First-principles data

We ran r²SCAN on Pb$_2$NiAsO$_6$ (space group #139) and found that its highest spin magnetic moment among all atomic sites is 1.770 Bohr magnetons.